{"formula": "Zn2SiO4-II", "xc": "G0W0 from r2SCAN", "Nv*K* (holes, G_0W_0)": 5.9, "single-shot GW effective mass of holes in the lightest direction [m0]": 3.73, "G0W0 hole effective mass along the heaviest direction [m0]": 7.85, "assured p-type complexity factor calculated with G0W0": 5.9, "assured hole density-of-states effective mass (G0W0) [m0]": 12.90}
{"formula": "ordered Cd0.5Zn0.5Te", "sg": "I-42d", "xc": "G0W0 from r2SCAN", "Nv*K* (holes, G_0W_0)": 1.5, "single-shot GW effective mass of holes in the lightest direction [m0]": 0.48, "G0W0 hole effective mass along the heaviest direction [m0]": 0.49, "assured p-type complexity factor calculated with G0W0": 1.5, "assured hole density-of-states effective mass (G0W0) [m0]": 0.62}